DFT results

Within r2SCAN+rVV10, the reaction Zn(C2H5)2(g) → ZnC2H5* + C2H5* (dissociative adsorption; ZnC2H5 goes to the P atom and C2H5 to the In atom) at two top atoms that face each other across a trough (bare In and bare P) on bare InP (110) surface (1.47 nm² cell) is found to have a saddle-point distance R(Zn···P) of the bond formed in the reaction of 2.44 Å, a saddle-point distance R(C···In) of the bond formed in the reaction of 2.46 Å and a saddle-point distance R(Zn···C) of the bond broken in the reaction of 2.11 Å. A sodium atom occupying a niobium lattice site in hexagonal NbN in P-6m2, #187 (rich limits set by the pure elements or spontaneous vacancies, ignoring other compounds) was studied in RPBE on r2SCAN geometries (remark: not checked against measurements; a structure wasn't relaxed in its final electronic state), where its solution energy of Na under Nb-rich conditions, relative to bulk Na equals 3.58 eV and its solution energy of Na under N-rich conditions, relative to bulk Na equals 1.67 eV. Within transition-state theory on RPBE with r2SCAN+rVV10's prefactor, a single Cr atom adsorbed at the B step edge (triangular microfacet) of Cu(111) (remark: the same calculation in r2SCAN+rVV10 missed its lab check on barriers; the prefactor is assumed, and may be tenfold off) is found to have a Γex per path for step descent at 25 °C of 4.4e+08 s⁻¹, a Γex per path for step descent at 100 °C of 2.3e+09 s⁻¹, a Γex per path for step descent at 250 °C of 1.5e+10 s⁻¹ and a Γex per path for step descent at 400 °C of 4.1e+10 s⁻¹. Within optB88-vdW//rev-vdW-DF2, the reaction HCOOH* → COOH* + H* on Ru(0001) precovered with 2.9 CH2CHCH2 per nm² (1.02 nm² cell) (remark: the same calculation in rev-vdW-DF2 missed its lab check on clean surfaces' barriers; any barrier to entering the layer is left out) is found to have an ETS relative to the gas-phase reactant of -0.30 eV. An O atom (bonded to 2 In and 1 Ga at 1.83 to 2.12 Å) in non-crystalline In–Ga–Zn oxide with [In]:[Ga]:[Zn] = 3:1:1 (defect-free, quenched sample 5) was studied in LAK on r2SCAN geometries (remark: such values missed their lab check; a learned potential made the glass), where its ¹⁷O quadrupolar coupling constant C_Q equals 2.74 MHz. A fluorine atom occupying an oxygen lattice site neighboring a vacant hafnium site in zircon-type HfSiO4 (charge 0, spin 1/2, about C1 symmetry, nucleus: Hf with 8 O at 2.11 to 2.27 Å, 4.59 Å from the atom with the most spin) was studied in DD-PBE0 on HSE06 geometries (remark: this charge is never the stable one; the isotropic part lacks core polarization), where its Hf-177 isotropic HFCC equals -1.34 MHz and its ¹⁷⁷Hf anisotropic hyperfine parameter b (A∥ = a + 2b) equals -0.05 MHz. An O atom (neighbours Ga at 1.88 Å (which has 5 O), Ga at 2.01 Å (5 O), Ga at 2.03 Å (5 O), Zn at 2.18 Å (5 O)) in amorphous In-Ga-Zn oxide (In:Ga:Zn = 1:3:2) (defect-free, quenched sample 7, 1 eV broadening, energy scale calibrated to ZnO's measured peak) was studied in LAK with a full core hole on r2SCAN geometries (remark: not checked against measurements; a learned potential made the glass), where its oxygen K-edge photoabsorption cross section at peak 1 of 2 equals 1.37 Mb and its O K-edge XAS peak cross-section (peak 2 of 2) equals 0.79 Mb. a bilayer of GaSe-type Ga2SSe (Se-Ga-Ga-S from the bottom) on GaS in AbbA BaaB stacking (sites lettered from the bottom, anions in capitals, strained to a common lattice) was studied in rev-vdW-DF2 (remark: not checked against measurements; sensitive to the choice of valence shells), where its d_int (distance between the layers' facing atomic planes) equals 3.226 Å. an intermediate of the gas-phase reaction Hf(N(CH3)2)3Cp + cyclo[NHSiH2NHSiH2] → Hf(NHSiH2NHSiH2N(CH3)2)(N(CH3)2)2Cp (singlet, with both the old and the new bonds, off the path; second reactant: a molecular model of a silazane ring of two Si; surface modeled: silicon nitride) was studied in ωB97X-D3(BJ) (remark: a structure keeps a stray imaginary mode), where its molar entropy at 298 K and 1 bar referenced to the isolated reactants equals -230.6 J/(mol K). Within r2SCAN+rVV10 with HSE06 band edges, Ti on Ge's site in Ge4Se3S in P-1 (an ordered alloy, on the 2i site with 1 S + 2 Se neighbours at a mean 2.53 Å, with the pure elements as reservoirs) (remark: not checked against measurements) is found to have a ΔHf (EF = E_VBM + Eg/2) of -1.25 eV and a most stable charge state with the Fermi level at midgap of 0.00 e. the aqueous cleavage of the Si-F bond of Si(SiH3)3-F (a cluster model of silicon after a halogen's etch) by water (4 further explicit waters, in pure water, associative path) was studied in PBE0-D3(BJ)/SMD//B3LYP-D4 (remark: this method missed its lab check; the change with temperature is unreliable), where its common logarithm of the transition-state theory (TST) rate per bond per second in pure water at 80 °C equals 0.1 and its common logarithm of the transition-state theory (TST) rate per bond per second in pure water at 160 °C equals 0.6. Within DD-PBE0 on HSE06 geometries, a platinum atom occupying an aluminum lattice site in wurtzite AlN in P6_3mc, #186 (charge +1, spin 1, about C3v symmetry, nucleus: Al with 4 N at 1.88 to 1.90 Å, 5.39 Å from the atom with the most spin, mean of 3 alike) is found to have a ²⁷Al quadrupolar coupling constant of 1.90 MHz and a local spin population from Voronoi analysis of -0.001 electrons. The etch reaction SrF2(s) + 2 PEt3(g) → SrF2(PEt3)2(g) of bulk SrF2 in Fm-3m was studied in rev-vdW-DF2//r2SCAN+rVV10 (remark: only r2SCAN+rVV10 has a lab check's verdict), where its energy change of the overall reaction per etched atom equals 2.76 eV. Within r2SCAN with half a core hole, an O atom (neighbours Ga at 1.86 Å (which has 4 O), Ga at 1.93 Å (5 O), In at 2.06 Å (5 O); 3.76 Å from the defect) at an O vacancy (charge 0; the missing O was bonded to 3 Ga; nearest metals Ga at 1.5 Å, Ga at 1.6 Å, Ga at 2.3 Å, In at 3.5 Å and Ga at 3.7 Å) in a-In-Ga-O (cation ratio In:Ga = 1:5) (remark: such values missed their lab check; a learned potential made the glass) is found to have an O K-edge XANES onset shift (same atom, with defect minus without) of -0.36 eV and an O K-edge XAS centroid shift vs. the same atom in the defect-free structure of 0.02 eV. the aqueous cleavage of the Si-O bond of Si(CH3)2-O in the ring Si(CH3)2O(SiH2O) (a cluster model of a low-k organosilicate) by HF2⁻ (3 further explicit waters, etchant at 1 mol/L, associative path) was studied in B3LYP-D4/C-PCM (remark: this method missed its lab check), where its ΔG at 25 °C from the lower to the upper of the two points defining the ωB97M-V barrier equals 35.4 kJ mol⁻¹. Within r2SCAN+rVV10, Nb_4 on clean monoclinic HfO2(-111) (lowest form found, unreacted with the surface) (remark: this method missed its lab check) is found to have an energy per atom above the bulk-metal reference of 2.04 eV, a cohesive energy per atom of the adsorbed cluster, including its bonding to the surface, vs. free atoms (positive = bound) of 4.72 eV and a reaction energy for dissociation into adsorbed fragments of 2 and 2 atoms of 2.86 eV.